Simulation summary

Calculations on a silicon-on-hafnium antisite defect in zircon-type HfSiO4 (net spin 1 μB at charge -1 and 0 μB at charge -2) with r2SCAN (remark: such values missed their lab check) yield a relaxation energy (charge -1, from the geometry of charge -2) of 1.52 eV, a Huang Rhys factor (charge -1, from the geometry of charge -2) of 28, an effective phonon energy (charge -1, along the -1/-2 configuration coordinate) of 48 meV, a relaxation energy (charge -2, from the geometry of charge -1) of 1.38 eV, a Huang Rhys factor (charge -2, from the geometry of charge -1) of 31 and an effective phonon energy (charge -2, along the -1/-2 configuration coordinate) of 38 meV.
Calculations on oxygen-site carbon in α-Al2O3 (net spin 2 μB at charge 0 and 1 μB at charge -1) with DD-r2SCAN (remark: such values missed their lab check) yield a relaxation energy (charge 0, from the geometry of charge -1) of 1.51 eV, a Huang Rhys factor (charge 0, from the geometry of charge -1) of 21, an effective phonon energy (charge 0, along the 0/-1 configuration coordinate) of 63 meV, a relaxation energy (charge -1, from the geometry of charge 0) of 1.54 eV, a Huang Rhys factor (charge -1, from the geometry of charge 0) of 21 and an effective phonon energy (charge -1, along the 0/-1 configuration coordinate) of 65 meV.
Calculations on gallium-site titanium complexed with an oxygen-site vacancy in β-Ga2O3 [C2/m, #12] (on the Ga site with 6 O neighbours at a mean 2.00 Å and the O site with 3 Ga neighbours at a mean 1.87 Å, net spin 0 μB at charge +1 and 1 μB at charge 0) with DD-r2SCAN (remark: the pair isn't bound at some charges; such values missed their lab check) yield a relaxation energy (charge +1, from the geometry of charge 0) of 1.13 eV, a Huang Rhys factor (charge +1, from the geometry of charge 0) of 24, an effective phonon energy (charge +1, along the +1/0 configuration coordinate) of 41 meV, a relaxation energy (charge 0, from the geometry of charge +1) of 1.24 eV, a Huang Rhys factor (charge 0, from the geometry of charge +1) of 27 and an effective phonon energy (charge 0, along the +1/0 configuration coordinate) of 41 meV.
With HISS, we obtain for oxygen-site nitrogen in ferroelectric orthorhombic HfO2 (on the O site with 4 Hf neighbours at a mean 2.18 Å, net spin 0 μB at charge +5 and 1 μB at charge +4, in a metastable form at charge +4) (remark: it has rearranged away from the named sites; one charge is never the lowest (negative U); an unsure charge correction; a lower structure may be missing; such values missed their lab check) a relaxation energy (charge +5, from the geometry of charge +4) of 1.56 eV, a Huang Rhys factor (charge +5, from the geometry of charge +4) of 73, an effective phonon energy (charge +5, along the +5/+4 configuration coordinate) of 18 meV, a relaxation energy (charge +4, from the geometry of charge +5) of 1.52 eV, a Huang Rhys factor (charge +4, from the geometry of charge +5) of 68 and an effective phonon energy (charge +4, along the +5/+4 configuration coordinate) of 19 meV.
With DD-r2SCAN, we obtain for zinc-site chromium in zinc-blende ZnS (net spin 4 μB at charge 0 and 5 μB at charge -1) (remark: such values missed their lab check) a relaxation energy (charge 0, from the geometry of charge -1) of 0.27 eV, a Huang Rhys factor (charge 0, from the geometry of charge -1) of 12, an effective phonon energy (charge 0, along the 0/-1 configuration coordinate) of 19 meV, a relaxation energy (charge -1, from the geometry of charge 0) of 0.29 eV, a Huang Rhys factor (charge -1, from the geometry of charge 0) of 13 and an effective phonon energy (charge -1, along the 0/-1 configuration coordinate) of 19 meV.
With HISS, we obtain for gallium-site aluminum complexed with a nitrogen-site vacancy in hexagonal GaN (net spin 0 μB at charge +3 and 1 μB at charge +2) (remark: one charge is never the lowest (negative U); the pair isn't bound at some charges; such values missed their lab check) a relaxation energy (charge +3, from the geometry of charge +2) of 1.01 eV, a Huang Rhys factor (charge +3, from the geometry of charge +2) of 40, an effective phonon energy (charge +3, along the +3/+2 configuration coordinate) of 22 meV, a relaxation energy (charge +2, from the geometry of charge +3) of 1.07 eV, a Huang Rhys factor (charge +2, from the geometry of charge +3) of 39 and an effective phonon energy (charge +2, along the +3/+2 configuration coordinate) of 25 meV.
Calculations on P on Ge's site next to P on Ge's site in diamond-cubic Ge [Fd-3m] (net spin 1 μB at charge +1 and 0 μB at charge 0) with HSE06 (remark: the pair isn't bound at some charges; such values missed their lab check) yield a relaxation energy (charge +1, from the geometry of charge 0) of 0.18 eV, a Huang Rhys factor (charge +1, from the geometry of charge 0) of 12, an effective phonon energy (charge +1, along the +1/0 configuration coordinate) of 14 meV, a relaxation energy (charge 0, from the geometry of charge +1) of 0.18 eV, a Huang Rhys factor (charge 0, from the geometry of charge +1) of 12 and an effective phonon energy (charge 0, along the +1/0 configuration coordinate) of 15 meV.
Calculations on Sb on N's site in wurtzite AlN [P63mc] (net spin 0 μB at charge +6 and 1 μB at charge +5) with HSE06 (remark: one charge is never the lowest (negative U); an unsure charge correction; such values missed their lab check) yield a relaxation energy (charge +6, from the geometry of charge +5) of 1.05 eV, a Huang Rhys factor (charge +6, from the geometry of charge +5) of 30, an effective phonon energy (charge +6, along the +6/+5 configuration coordinate) of 31 meV, a relaxation energy (charge +5, from the geometry of charge +6) of 1.11 eV, a Huang Rhys factor (charge +5, from the geometry of charge +6) of 32 and an effective phonon energy (charge +5, along the +6/+5 configuration coordinate) of 30 meV.
With HSE06, we obtain for tin-site mercury in rutile SnO2 [P4_2/mnm, #136] (net spin 2 μB at charge 0 and 1 μB at charge -1) (remark: such values missed their lab check) a relaxation energy (charge 0, from the geometry of charge -1) of 0.75 eV, a Huang Rhys factor (charge 0, from the geometry of charge -1) of 15, an effective phonon energy (charge 0, along the 0/-1 configuration coordinate) of 41 meV, a relaxation energy (charge -1, from the geometry of charge 0) of 0.79 eV, a Huang Rhys factor (charge -1, from the geometry of charge 0) of 16 and an effective phonon energy (charge -1, along the 0/-1 configuration coordinate) of 42 meV.
With DD-r2SCAN, we obtain for cadmium-site nickel in zinc-blende CdTe (net spin 2 μB at charge 0 and 1 μB at charge -1) (remark: such values missed their lab check) a relaxation energy (charge 0, from the geometry of charge -1) of 0.17 eV, a Huang Rhys factor (charge 0, from the geometry of charge -1) of 16, an effective phonon energy (charge 0, along the 0/-1 configuration coordinate) of 9 meV, a relaxation energy (charge -1, from the geometry of charge 0) of 0.17 eV, a Huang Rhys factor (charge -1, from the geometry of charge 0) of 16 and an effective phonon energy (charge -1, along the 0/-1 configuration coordinate) of 9 meV.
Calculations on bismuth at a substitutional site complexed with a nickel interstitial in Si-I (net spin 0 μB at charge +1 and 1 μB at charge 0) with HISS (remark: the pair isn't bound at some charges; depends on the cell's size; such values missed their lab check) yield a relaxation energy (charge +1, from the geometry of charge 0) of 0.02 eV, a Huang Rhys factor (charge +1, from the geometry of charge 0) of 0.72, an effective phonon energy (charge +1, along the +1/0 configuration coordinate) of 29 meV, a relaxation energy (charge 0, from the geometry of charge +1) of 0.02 eV, a Huang Rhys factor (charge 0, from the geometry of charge +1) of 0.67 and an effective phonon energy (charge 0, along the +1/0 configuration coordinate) of 26 meV.
With DD-r2SCAN, we obtain for titanium-site iridium in rutile TiO2 [P4_2/mnm, #136] (net spin 1 μB at charge 0 and 0 μB at charge -1) (remark: depends on the cell's size; such values missed their lab check) a relaxation energy (charge 0, from the geometry of charge -1) of 0.64 eV, a Huang Rhys factor (charge 0, from the geometry of charge -1) of 13, an effective phonon energy (charge 0, along the 0/-1 configuration coordinate) of 36 meV, a relaxation energy (charge -1, from the geometry of charge 0) of 0.63 eV, a Huang Rhys factor (charge -1, from the geometry of charge 0) of 13 and an effective phonon energy (charge -1, along the 0/-1 configuration coordinate) of 36 meV.
With r2SCAN+rVV10 with HSE06 band edges, we obtain for germanium-site titanium in triclinic Ge4 S1 Se3 [P-1, #2] (an ordered alloy, on the 2i site with 1 S + 2 Se neighbours at a mean 2.53 Å) (remark: unreliable, as a larger cell changes the relaxation energy greatly; this method missed its lab check on levels) a relaxation energy (electron capture at charge +1) of 0.20 eV and a mean phonon energy (electron capture at charge +1) of 21 meV.
Calculations on Mg on Si's site next to Ti on Si's site in beta-Si3N4 [P63/m] (net spin 1 μB at charge -1 and 0 μB at charge -2) with r2SCAN (remark: from an extrapolated curve; such values missed their lab check) yield a relaxation energy (charge -1, from the geometry of charge -2) of 0.55 eV and a Huang Rhys factor (charge -1, from the geometry of charge -2) of 7.5.
With r2SCAN, we obtain for a native carbon interstitial in cubic C [Fd-3m, #227] (net spin 1 μB at charge -1 and 0 μB at charge -2, in a metastable form at charge -2) (remark: one charge would lose its carrier to a band; such values missed their lab check) a relaxation energy (charge -1, from the geometry of charge -2) of 0.05 eV, a Huang Rhys factor (charge -1, from the geometry of charge -2) of 0.52, an effective phonon energy (charge -1, along the -1/-2 configuration coordinate) of 96 meV, a relaxation energy (charge -2, from the geometry of charge -1) of 0.05 eV, a Huang Rhys factor (charge -2, from the geometry of charge -1) of 0.51 and an effective phonon energy (charge -2, along the -1/-2 configuration coordinate) of 94 meV.
Calculations on silicon-site titanium complexed with a silicon-site vacancy in 4H-SiC (on the hexagonal site of Si and the quasi-cubic site of Si, net spin 2 μB at charge -2 and 1 μB at charge -3) with r2SCAN (remark: such values missed their lab check) yield a relaxation energy (charge -2, from the geometry of charge -3) of 0.34 eV, a Huang Rhys factor (charge -2, from the geometry of charge -3) of 6.5, an effective phonon energy (charge -2, along the -2/-3 configuration coordinate) of 43 meV, a relaxation energy (charge -3, from the geometry of charge -2) of 0.31 eV, a Huang Rhys factor (charge -3, from the geometry of charge -2) of 5.9 and an effective phonon energy (charge -3, along the -2/-3 configuration coordinate) of 42 meV.
Calculations on indium-site gallium complexed with an indium-site vacancy in bixbyite In2O3 [Ia-3, #206] (on the In site with 6 O neighbours at a mean 2.18 Å and the In site with 6 O neighbours at a mean 2.19 Å, net spin 1 μB at charge -2 and 0 μB at charge -3, in a metastable form at charge -2) with r2SCAN (remark: one charge is never the lowest (negative U); such values missed their lab check) yield a relaxation energy (charge -2, from the geometry of charge -3) of 0.33 eV, a Huang Rhys factor (charge -2, from the geometry of charge -3) of 9.1, an effective phonon energy (charge -2, along the -2/-3 configuration coordinate) of 18 meV, a relaxation energy (charge -3, from the geometry of charge -2) of 0.73 eV, a Huang Rhys factor (charge -3, from the geometry of charge -2) of 19 and an effective phonon energy (charge -3, along the -2/-3 configuration coordinate) of 32 meV.
With HSE06, we obtain for oxygen-site carbon in monoclinic ZrO2 (on the O site with 3 Zr neighbours at a mean 2.09 Å, net spin 2 μB at charge +2 and 1 μB at charge +1, in a metastable form at charge +1) (remark: one charge is never the lowest (negative U); the spin is unsure; such values missed their lab check) a relaxation energy (charge +2, from the geometry of charge +1) of 1.07 eV, a Huang Rhys factor (charge +2, from the geometry of charge +1) of 23, an effective phonon energy (charge +2, along the +2/+1 configuration coordinate) of 40 meV, a relaxation energy (charge +1, from the geometry of charge +2) of 1.03 eV, a Huang Rhys factor (charge +1, from the geometry of charge +2) of 23 and an effective phonon energy (charge +1, along the +2/+1 configuration coordinate) of 39 meV.
With DD-r2SCAN, we obtain for titanium-site silver in tetragonal SrTiO3 (net spin 1 μB at charge 0 and 2 μB at charge -1) (remark: one charge is never the lowest (negative U); depends on the cell's size; may include a distortion of the host itself; such values missed their lab check) a relaxation energy (charge 0, from the geometry of charge -1) of 0.98 eV, a Huang Rhys factor (charge 0, from the geometry of charge -1) of 21, an effective phonon energy (charge 0, along the 0/-1 configuration coordinate) of 39 meV, a relaxation energy (charge -1, from the geometry of charge 0) of 1.14 eV, a Huang Rhys factor (charge -1, from the geometry of charge 0) of 23 and an effective phonon energy (charge -1, along the 0/-1 configuration coordinate) of 43 meV.
With HISS, we obtain for silicon-site aluminum complexed with a fluorine interstitial in alpha-quartz SiO2 [P3_221, #154] (net spin 1 μB at charge +1 and 0 μB at charge 0) (remark: the same atoms are lower as another defect; from an extrapolated curve; such values missed their lab check) a relaxation energy (charge +1, from the geometry of charge 0) of 1.26 eV and a Huang Rhys factor (charge +1, from the geometry of charge 0) of 25.
Calculations on zinc-site gallium complexed with an oxygen-site vacancy in zincite (ZnO) (net spin 1 μB at charge +2 and 0 μB at charge +1) with DD-r2SCAN (remark: one charge is never the lowest (negative U); the pair isn't bound at some charges; such values missed their lab check) yield a relaxation energy (charge +2, from the geometry of charge +1) of 1.20 eV, a Huang Rhys factor (charge +2, from the geometry of charge +1) of 71, an effective phonon energy (charge +2, along the +2/+1 configuration coordinate) of 15 meV, a relaxation energy (charge +1, from the geometry of charge +2) of 1.15 eV, a Huang Rhys factor (charge +1, from the geometry of charge +2) of 56 and an effective phonon energy (charge +1, along the +2/+1 configuration coordinate) of 18 meV.
Calculations on calcium-site sodium in cubic CaF2 (net spin 1 μB at charge 0 and 0 μB at charge -1) with HSE06 (remark: from an extrapolated curve; such values missed their lab check) yield a relaxation energy (charge 0, from the geometry of charge -1) of 2.42 eV and a Huang Rhys factor (charge 0, from the geometry of charge -1) of 54.
Calculations on Y on Zr's site next to a vacancy of O in HfZrO4 [Pc] (on the O site with 1 Hf + 2 Zr neighbours at a mean 2.11 Å, net spin 0 μB at charge -1 and 1 μB at charge -2, in a metastable form at charge -1) with HISS (remark: one charge is never the lowest (negative U); the pair isn't bound at some charges; such values missed their lab check) yield a relaxation energy (charge -1, from the geometry of charge -2) of 0.96 eV, a Huang Rhys factor (charge -1, from the geometry of charge -2) of 24, an effective phonon energy (charge -1, along the -1/-2 configuration coordinate) of 33 meV, a relaxation energy (charge -2, from the geometry of charge -1) of 0.83 eV, a Huang Rhys factor (charge -2, from the geometry of charge -1) of 21 and an effective phonon energy (charge -2, along the -1/-2 configuration coordinate) of 32 meV.
Calculations on phosphorus-site tin in cubic GaP (net spin 1 μB at charge 0 and 0 μB at charge -1) with DD-r2SCAN (remark: such values missed their lab check) yield a relaxation energy (charge 0, from the geometry of charge -1) of 0.19 eV, a Huang Rhys factor (charge 0, from the geometry of charge -1) of 8.8, an effective phonon energy (charge 0, along the 0/-1 configuration coordinate) of 20 meV, a relaxation energy (charge -1, from the geometry of charge 0) of 0.25 eV, a Huang Rhys factor (charge -1, from the geometry of charge 0) of 9.9 and an effective phonon energy (charge -1, along the 0/-1 configuration coordinate) of 24 meV.
With HISS, we obtain for oxygen-site nitrogen in rhombohedral LaAlO3 [R-3c, #167] (net spin 1 μB at charge +4 and 0 μB at charge +3) (remark: it has rearranged away from the named sites; such values missed their lab check) a relaxation energy (charge +4, from the geometry of charge +3) of 1.52 eV, a Huang Rhys factor (charge +4, from the geometry of charge +3) of 42, an effective phonon energy (charge +4, along the +4/+3 configuration coordinate) of 32 meV, a relaxation energy (charge +3, from the geometry of charge +4) of 1.81 eV, a Huang Rhys factor (charge +3, from the geometry of charge +4) of 39 and an effective phonon energy (charge +3, along the +4/+3 configuration coordinate) of 42 meV.
With HSE06, we obtain for copper-site magnesium in cuprite (Cu2O) (net spin 1 μB at charge 0 and 0 μB at charge -1, in a metastable form at charge 0) (remark: such values missed their lab check) a relaxation energy (charge 0, from the geometry of charge -1) of 0.19 eV, a Huang Rhys factor (charge 0, from the geometry of charge -1) of 15, an effective phonon energy (charge 0, along the 0/-1 configuration coordinate) of 11 meV, a relaxation energy (charge -1, from the geometry of charge 0) of 0.19 eV, a Huang Rhys factor (charge -1, from the geometry of charge 0) of 13 and an effective phonon energy (charge -1, along the 0/-1 configuration coordinate) of 12 meV.
Calculations on a boron-on-nitrogen antisite defect in h-BN (net spin 1 μB at charge +1 and 0 μB at charge 0) with HISS (remark: such values missed their lab check) yield a relaxation energy (charge +1, from the geometry of charge 0) of 0.69 eV and a relaxation energy (charge 0, from the geometry of charge +1) of 1.77 eV.
Calculations on a silicon-site vacancy in tetragonal O4 Si1 Zr1 [I4_1/amd, #141] (net spin 0 μB at charge -2 and 1 μB at charge -3, in a metastable form at charge -3) with HSE06 (remark: one charge is never the lowest (negative U); such values missed their lab check) yield a relaxation energy (charge -2, from the geometry of charge -3) of 0.99 eV, a Huang Rhys factor (charge -2, from the geometry of charge -3) of 24, an effective phonon energy (charge -2, along the -2/-3 configuration coordinate) of 33 meV, a relaxation energy (charge -3, from the geometry of charge -2) of 0.90 eV, a Huang Rhys factor (charge -3, from the geometry of charge -2) of 23 and an effective phonon energy (charge -3, along the -2/-3 configuration coordinate) of 30 meV.
With HISS, we obtain for lanthanum-site cobalt in hexagonal La2O3 (net spin 5 μB at charge +1 and 4 μB at charge 0) (remark: such values missed their lab check) a relaxation energy (charge +1, from the geometry of charge 0) of 1.14 eV, a Huang Rhys factor (charge +1, from the geometry of charge 0) of 28, an effective phonon energy (charge +1, along the +1/0 configuration coordinate) of 35 meV, a relaxation energy (charge 0, from the geometry of charge +1) of 1.20 eV, a Huang Rhys factor (charge 0, from the geometry of charge +1) of 31 and an effective phonon energy (charge 0, along the +1/0 configuration coordinate) of 34 meV.